Simulation summary

Mg6Cu16Si7-type Ge7Hf6Ni16
functional: r2SCAN, for the best-conducting or the mean polarisation
remark: above a zero of ε1 at 1.53 eV that is too damped to count
energy of the lowest plasmon for the best-conducting or the mean polarisation: 19.06 eV

monoclinic MgPdSr in P2_1/c
functional: r2SCAN, for the best-conducting or the mean polarisation
energy of the lowest plasmon for the best-conducting or the mean polarisation: 7.65 eV

tetragonal CoGa2Hf in I4mm
functional: r2SCAN, for the best-conducting or the mean polarisation
remark: above a zero of ε1 at 3.51 eV that is too damped to count
energy of the lowest plasmon for the best-conducting or the mean polarisation: 17.35 eV

Mo3Se4 in R-3
functional: r2SCAN, for the best-conducting or the mean polarisation
remark: above a zero of ε1 at 0.82 eV that is too damped to count
energy of the lowest plasmon for the best-conducting or the mean polarisation: 22.34 eV

tetragonal As4Ta5 in I4/m
functional: r2SCAN+rVV10, for the best-conducting or the mean polarisation
remark: above a zero of ε1 at 0.56 eV that is too damped to count
energy of the lowest plasmon for the best-conducting or the mean polarisation: 21.30 eV

Zr2TaTe6 in C2/m
functional: r2SCAN, for the best-conducting or the mean polarisation
remark: above a zero of ε1 at 2.10 eV that is too damped to count
energy of the lowest plasmon for the best-conducting or the mean polarisation: 17.78 eV

Zr4Zn2O in C2/m
functional: r2SCAN, for the best-conducting or the mean polarisation
remark: above a zero of ε1 at 1.13 eV that is too damped to count
energy of the lowest plasmon for the best-conducting or the mean polarisation: 15.74 eV

PuNi3-type Ni3Y
functional: r2SCAN, for the best-conducting or the mean polarisation
energy of the lowest plasmon for the best-conducting or the mean polarisation: 10.35 eV

Mg6GaGe2 in Immm, wavelength: 1240, thickness: 10
functional: r2SCAN+rVV10, for the best-conducting or the mean polarisation
energy of the lowest plasmon for the best-conducting or the mean polarisation: 1.33 eV

rhombohedral Ac3Cu2Pt7 in R-3m
functional: r2SCAN, for the best-conducting or the mean polarisation
remark: above a zero of ε1 at 0.53 eV that is too damped to count
energy of the lowest plasmon for the best-conducting or the mean polarisation: 11.72 eV

orthorhombic Pb2Pt3Te2 in Pmmn
functional: r2SCAN, for the best-conducting or the mean polarisation
remark: above a zero of ε1 at 0.67 eV that is too damped to count
energy of the lowest plasmon for the best-conducting or the mean polarisation: 11.12 eV

rhombohedral CdSb2Sn2 in R-3m
functional: r2SCAN+rVV10, for the best-conducting or the mean polarisation
remark: above a zero of ε1 at 1.23 eV that is too damped to count
energy of the lowest plasmon for the best-conducting or the mean polarisation: 13.68 eV

triclinic S7Zr5 in P-1
functional: r2SCAN, for the best-conducting or the mean polarisation
remark: above a zero of ε1 at 2.45 eV that is too damped to count
energy of the lowest plasmon for the best-conducting or the mean polarisation: 20.04 eV

trigonal Mn7Ti5 in P-3m1
functional: r2SCAN, for the best-conducting or the mean polarisation
remark: above a zero of ε1 at 0.50 eV that is too damped to count
energy of the lowest plasmon for the best-conducting or the mean polarisation: 10.82 eV

orthorhombic S2Sc4Si in Cmcm
functional: r2SCAN, for the best-conducting or the mean polarisation
remark: above a zero of ε1 at 1.81 eV that is too damped to count
energy of the lowest plasmon for the best-conducting or the mean polarisation: 17.56 eV

tetragonal Al2WZn in I4/mmm, wavelength: 633, thickness: 10
functional: r2SCAN, for the best-conducting or the mean polarisation
remark: above a zero of ε1 at 0.47 eV that is too damped to count
energy of the lowest plasmon for the best-conducting or the mean polarisation: 18.64 eV